Simulation summary

compound, symmetry, case, theory, calculated E_g [eV]
ZnPbSeTe, -, "two-dimensional (2D) nanosheet, bilayer, 180° twist, Se above a hollow site", v2-sregTM, 1.11
Zr2Sn2S4Se3Te, P3m1, 2 + 2 superlattice, LDA, 0.00
Sc4Te2SeS, R3m, 1 + 1 superlattice, HLE17, 0.00
ZrRb₂I₃Br₃, "R3m, No. 160", 1/1 superlattice, LDA, 1.90
KNaTe, P4/nmm, -, r²SCAN, 2.62
RbKBr₂F₂, "Cmmm, No. 65", 1/1 superlattice, rev-vdW-DF2, 2.11
intermetallic Mg₂CoZn₃, "R-3m, No. 166", -, HSE06, 0.00
CdZnAu₂Mg₄Ba₂, "P4mm, No. 99", 1/1 superlattice, HSE06, 0.00